Heusler Rh2CuSn in Fm-3m, +2.4% biaxial strain in the (001) plane / PBE (remark: without LO-TO splitting) / highest zone-center phonon frequency: 193 cm⁻¹